Simulation summary

CaGeSeO6 [P312, #149]; DFT (PBEsol); calculated Eg^dir: 3.002 eV